DFT results

With GGA-PBE, we obtain for hexagonal Ag2O [P-3m1] (+1% uniaxial strain along [11-20]) a density of states at the Fermi level of 0.689 states/eV per atom, a mean Fermi velocity of 3.512 10⁵ m/s, an energy relative to the unstrained cell of 0.156 meV/atom and a uniaxial stress, positive in tension of 0.441 GPa. Calculations on NaCl-type CdTe with WC yield a density of states at the Fermi level of 0.502 states/eV per atom and a mean Fermi velocity of 5.457 10⁵ m/s.